Calculations on LiAgPb2I6 (space group R3, rhombohedral) (at 6 GPa) with r²SCAN yield a minimum optical phonon frequency ω_min at the Γ point (imaginary modes negative) of 35.99 cm-1, a mean clamped-ion dielectric constant of 6.465 and a static refractive index n(0) averaged over directions of 2.543.

With PBEsol, we obtain for NbRu5 (space group P-62m) a minimum optical phonon frequency ω_min at the Γ point (imaginary modes negative) of 162.1 cm-1, a basal-plane resistivity due to electron-phonon scattering at 300 K of 30.38 μΩ·cm, an e-ph resistivity at 300 K (I ∥ c) of 19.63 μΩ·cm, an electron-phonon mass enhancement parameter λ of 0.619 and an electron MFP at 300 K of 3.389 nm.

With rev-vdW-DF2, we obtain for PtN2O2 (space group R-3m) (+3% biaxial strain in the (0001) plane) a minimum optical phonon frequency ω_min at the Γ point (imaginary modes negative) of 57.58 cm-1.

Calculations on orthorhombic copper zinc silicon sulfide (+1.5% biaxial strain in the (001) plane, other dimensions held) with r²SCAN yield a minimum optical phonon frequency ω_min at the Γ point (imaginary modes negative) of 65.77 cm-1, a mean clamped-ion dielectric constant of 6.651 and a static refractive index n(0) averaged over directions of 2.579.

Calculations on NbInPb (space group Cmcm, orthorhombic) (on the lattice of NbInSn) with PBEsol yield a minimum optical phonon frequency ω_min at the Γ point (imaginary modes negative) of 56.32 cm-1.

Calculations on YbWO4 (space group Cmmm) with PBEsol (remark: doubtful) yield a minimum optical phonon frequency ω_min at the Γ point (imaginary modes negative) of -70.54 cm-1.

With vdW-DF2, we obtain for HfCu3S4 (space group P-43m, cubic) a minimum optical phonon frequency ω_min at the Γ point (imaginary modes negative) of 55.49 cm-1.

Calculations on B20 PtAl (+2.4% uniaxial strain along [111]) with PBEsol yield a minimum optical phonon frequency ω_min at the Γ point (imaginary modes negative) of 95.06 cm-1.

Calculations on ScZnIn2 (space group P4/mmm, tetragonal) with PBEsol yield a minimum optical phonon frequency ω_min at the Γ point (imaginary modes negative) of 88.42 cm-1.

Calculations on Ag2ZnSiO4 (space group Pc, monoclinic) (+3% biaxial strain in the (001) plane, other dimensions held) with PET-MAD-S 1.6 (machine-learned potential) yield a minimum optical phonon frequency ω_min at the Γ point (imaginary modes negative) of 41.86 cm-1.

With HSE06, we obtain for BaAg2Si2 (space group I4/mmm, tetragonal) (+1% biaxial strain in the (110) plane) a minimum optical phonon frequency ω_min at the Γ point (imaginary modes negative) of 68.98 cm-1.

Calculations on Cd3HgTe4 (space group Pmm2, orthorhombic) with r²SCAN yield a minimum optical phonon frequency ω_min at the Γ point (imaginary modes negative) of 22.52 cm-1.